At the rev-vdW-DF2 level, TaMo3Se4S2Te2 (Cm) shows a density of states within about 0.4 eV of the Fermi level of 0.345 states/eV per atom. At the optPBE-vdW level, a Zn_Al center (next to 6 Al, 2 Fe and 4 La) in LaFeAl4 (No. 51) (on 1 of 16 sublattice sites) shows a density of states within about 0.4 eV of the Fermi level of 0.636 states/eV per atom. According to hybrid DFT (HSE06), Nb2Rh2AsP (P21/m) has a density of states within about 0.4 eV of the Fermi level of 0.396 states/eV per atom and an energy of mixing from NbRhP and NbRhAs in the Pnma structure of -2.388 meV/atom. At the DFT-PBEsol level, a neutral Mo vacancy in Ti4MoRu3 (P4/mmm) (32-atom cell) shows a density of states within about 0.4 eV of the Fermi level of 0.552 states/eV per atom. At the DFT-PBEsol level, a neutral Ga vacancy in MgHfRhGa (F-43m) (32-atom cell) shows a density of states within about 0.4 eV of the Fermi level of 0.497 states/eV per atom. According to DFT (r2SCAN), HfTi2RuO8 (Pmmm) (remark: not the ground state) has a density of states within about 0.4 eV of the Fermi level of 0.125 states/eV per atom, a spin polarisation near the Fermi level of -96.50 % and a largest spin moment on one atom of 1.255 μB. At the hybrid DFT (HSE06) level, a neutral Vac_Pd center in PdNiIn4 (No. 69) (24-atom supercell) shows a density of states within about 0.4 eV of the Fermi level of 0.348 states/eV per atom. At the SCAN level, NbCr6SnGe5 (No. 187) shows a density of states within about 0.4 eV of the Fermi level of 0.837 states/eV per atom. According to TM, Hf3Ni2Si2Ge2 (Cm) has a density of states within about 0.4 eV of the Fermi level of 0.387 states/eV per atom. According to DFT-PBEsol, Al substituting for Zn in B2 ScZn (Pm-3m) (1 in 16) has a density of states within about 0.4 eV of the Fermi level of 0.838 states/eV per atom. At the HISS level, Zr3TiPt4Pd8 (No. 139) (remark: doubtful: the average over energy may be far from the value at the Fermi level itself, and can even change the other way) shows a density of states within about 0.4 eV of the Fermi level of 0.241 states/eV per atom. At the HSE03 level, a Bi_In center (site 2 of 2) in indium monoantimonide-IV (No. 63) (on 1 of 12 sublattice sites) shows a density of states within about 0.4 eV of the Fermi level of 0.330 states/eV per atom. According to DFT (LDA), Pd5Au4Ag2 (No. 2) (remark: doubtful) has a density of states within about 0.4 eV of the Fermi level of 0.606 states/eV per atom. According to rev-vdW-DF2, ordered Hf0.875Zr0.125N (No. 2) has a density of states within about 0.4 eV of the Fermi level of 0.308 states/eV per atom. At the DFT-PBEsol level, a Cr_Fe center (site 3 of 6) in Fe6PtPdNi2 (No. 99) (x_Cr = 8.33%) (remark: doubtful) shows a density of states within about 0.4 eV of the Fermi level of 1.012 states/eV per atom, a spin polarisation near the Fermi level of -38.92 %, a net spin moment of the cell of 29.2 μB and a largest spin moment on one atom of 2.804 μB. At the HSEsol level, Mg3Y3IrAgCu (No. 143) shows a density of states within about 0.4 eV of the Fermi level of 0.644 states/eV per atom.